Computed values

crystal  space group  system  method  remark  result  experiment
C40 NbSi2  P6422  uniaxial strain ε = -1.5% along [1-100]  DFT-PBEsol  -  density of states within about 0.2 eV of the Fermi level 0.398 states/eV per atom; energy relative to the unstrained cell 3.867 meV/atom; uniaxial stress, positive in tension -5.661 GPa  -
rhombohedral Sb2Ga3N3As2  R3m  -  DFT (LDA)  -  density of states within about 0.2 eV of the Fermi level 0.187 states/eV per atom  -
orthorhombic W2Nb3  Fmmm  -  DFT-PBE  -  density of states within about 0.2 eV of the Fermi level 0.826 states/eV per atom  -
LaPd2Ge2  I4/mmm  -  SCAN  -  density of states within about 0.2 eV of the Fermi level 0.523 states/eV per atom  -
cubic Ti4CN3  Pm-3m  -  DFT-r2SCAN  -  density of states within about 0.2 eV of the Fermi level 0.368 states/eV per atom  -
tetragonal IrNiCu4Ga4  P4mm  uniaxial strain ε = -2.25% along [001]  DFT-PBE  -  density of states within about 0.2 eV of the Fermi level 0.448 states/eV per atom  -
MnFeSe2  P-4m2  -  DFT-r2SCAN  -  density of states within about 0.2 eV of the Fermi level 0.431 states/eV per atom; mean Fermi velocity 3.982 10⁵ m/s; spin polarisation near the Fermi level 10.92 %; largest spin moment on one atom 2.694 μB  -
tetragonal FeNiN  P4/mmm  -  DFT-PBEsol  -  density of states within about 0.2 eV of the Fermi level 0.735 states/eV per atom; mean Fermi velocity 2.738 10⁵ m/s; spin polarisation near the Fermi level -12.99 %; largest spin moment on one atom 2.096 μB  -
cubic MoAg  Pm-3m  -  r²SCAN+rVV10  -  density of states within about 0.2 eV of the Fermi level 1.262 states/eV per atom; mean Fermi velocity 4.216 10⁵ m/s  -
monoclinic TiTa2W3  P2/m  under biaxial strain of +1.2% in the (100) plane  DFT (LDA)  -  density of states within about 0.2 eV of the Fermi level 1.032 states/eV per atom  -
tetragonal Ti4CN  I-4m2  -  DFT-r2SCAN  -  density of states within about 0.2 eV of the Fermi level 0.471 states/eV per atom  -
orthorhombic TiTaSiGe  Pmmm  under biaxial strain of -2% in the (010) plane  WC  -  density of states within about 0.2 eV of the Fermi level 0.439 states/eV per atom; energy relative to the unstrained cell 16.32 meV/atom; mean in-plane stress, positive in tension -8.900 GPa  -
hexagonal Cd2Zn  P63/mmc  at 6 gigapascals  DFT-PBEsol  -  density of states within about 0.2 eV of the Fermi level 0.314 states/eV per atom  -
Fe2PCl  P4mm  +2% uniaxial strain along [110]  rev-vdW-DF2  -  density of states within about 0.2 eV of the Fermi level 0.716 states/eV per atom; mean Fermi velocity 2.237 10⁵ m/s; spin polarisation near the Fermi level -24.53 %; largest spin moment on one atom 2.093 μB; energy relative to the unstrained cell 3.111 meV/atom; uniaxial stress, positive in tension 3.018 GPa  -
CsCl-type AgZn  -  -  DFT (LDA)  -  density of states within about 0.2 eV of the Fermi level 0.251 states/eV per atom; mean Fermi velocity 14.03 10⁵ m/s  -
alpha-MoSi2  I4/mmm  -  DFT-r2SCAN  -  density of states within about 0.2 eV of the Fermi level 0.070 states/eV per atom; shear modulus (Hill average) 195.8 GPa; Young's modulus (Hill average) 452.6 GPa; energy relative to the P6222 structure -30.65 meV/atom; Poisson's ratio (Hill average) 0.156; longitudinal speed of sound in a polycrystal 8.736 km/s  shear modulus 191 GPa, Young's modulus 407 GPa (ceramic, sintered), Poisson's ratio 0.165 (tetragonal, 298 K, about 95% dense, 5.966 g/cc)
monoclinic GeC  Cm  -  PW91  doubtful  density of states within about 0.2 eV of the Fermi level 0.231 states/eV per atom  -
GdCo2Si2  I4/mmm  +1.2% uniaxial strain along [001]  DFT-PBE  -  density of states within about 0.2 eV of the Fermi level 0.582 states/eV per atom; spin polarisation near the Fermi level 7.03 %; largest spin moment on one atom 6.797 μB; energy relative to the unstrained cell 0.952 meV/atom; uniaxial stress, positive in tension 1.915 GPa  -
orthorhombic TiTaNb2  Pmmm  lattice parameters set to TiTaW2 values  DFT (LDA)  -  density of states within about 0.2 eV of the Fermi level 1.452 states/eV per atom; mean Fermi velocity 4.507 10⁵ m/s  -
orthorhombic RhIrO4  Cmmm  at 8 gigapascals  DFT-PBEsol  -  density of states within about 0.2 eV of the Fermi level 0.485 states/eV per atom  -
tetragonal Ta2Rh  I4/mcm  -  DFT-r2SCAN  -  density of states within about 0.2 eV of the Fermi level 0.707 states/eV per atom  -
WVS4  -  freestanding sheet  DFT-PBE  -  density of states within about 0.2 eV of the Fermi level 0.500 states/eV per atom  -
tetragonal CaIn2Si2  P4mm  under biaxial strain of +2% in the (001) plane  rSCAN  -  density of states within about 0.2 eV of the Fermi level 0.189 states/eV per atom  -
NbO2  Fm-3m  at 6 GPa  DFT-PBE  -  density of states within about 0.2 eV of the Fermi level 1.212 states/eV per atom; mean Fermi velocity 1.818 10⁵ m/s  -
monoclinic PdPt2NiSi4  Pm  applied [001]–[100] shear of +1.5%  DFT-r2SCAN  -  density of states within about 0.2 eV of the Fermi level 0.260 states/eV per atom; energy relative to the unstrained cell 1.111 meV/atom; shear stress 1.673 GPa  -
hexagonal GaAs  P63/mmc  -  DFT (LDA)  doubtful  density of states within about 0.2 eV of the Fermi level 0.185 states/eV per atom  -
tetragonal LuAu2B2C  I4/mmm  -  DFT (LDA)  -  density of states within about 0.2 eV of the Fermi level 0.229 states/eV per atom  -
monoclinic Li2ScTaS4  P2/m  lattice parameters set to Li2ScTaSe4 values  DFT-PBEsol  -  density of states within about 0.2 eV of the Fermi level 0.454 states/eV per atom  -
monoclinic Ni3Ag3Sn2  Pm  -  WC  -  density of states within about 0.2 eV of the Fermi level 0.525 states/eV per atom  -
orthorhombic V3Mn  Cmmm  -  DFT-r2SCAN  -  density of states within about 0.2 eV of the Fermi level 0.928 states/eV per atom  -
PbSiCSn  P3m1  on the lattice of GeSiCSn  optB88-vdW  doubtful: the average over energy may be far from the value at the Fermi level itself, and can even change the other way  density of states within about 0.2 eV of the Fermi level 0.269 states/eV per atom  -
hexagonal PdNiSi  P-62m  under biaxial strain of +2% in the (11-20) plane  DFT-r2SCAN  -  density of states within about 0.2 eV of the Fermi level 0.246 states/eV per atom  -